First-principles data

When Hg3ZnSTe3 (R3m) is calculated with DFT-LDA, the G_Hill is 15.40 GPa, the E_VRH is 42.00 GPa, the elastic tensor component C11 is 77.30 GPa, the elastic tensor component C12 is 43.51 GPa, the elastic tensor component C13 is 33.75 GPa and the elastic tensor component C33 is 83.83 GPa.

When Pb2Ge3C (Cm) (at 6 GPa) is calculated with DFT (r2SCAN), the volume per atom is 22.1 Å³ per atom.

We ran DFT (PBEsol) on double perovskite Sr2AlTaO6 (Fm-3m) (+2.4% uniaxial strain along [001], other dimensions held) and found that its E(ε) − E(0) is 5.850 meV per atom and its σ (uniaxial, tension positive) is 6.696 GPa.

We ran DFT (r2SCAN) on Ag2PS3 (Imm2) and found that its lowest optical-branch frequency at the BZ center (negative for an imaginary mode) is 41.23 cm-1.

When Sr2Cu2In (Immm) is calculated with DFT (r2SCAN), the heat of formation is -0.22 eV atom⁻¹.

When HgZn4Se4Te (Imm2) is calculated with DSH, the calculated E_gap is 1.72 eV.

We ran DFT (r2SCAN) on Ba5SrZrO8 (Immm) and found that its avg. distance from Ba to its 6 NNs is 2.714 Å.

We ran hybrid DFT (HSE06) on Y3AlN (Pm-3m) (biaxial ε∥ = +1.6%, (111) plane) and found that its calculated E_gap is 0.00 eV.